Calculated properties

Task: estimate the GGA-PBEsol result for tetragonal BaLaZr2O5 (P4/mmm, No. 123).
Answer: electron-phonon resistivity at 300 K 79 μΩ-cm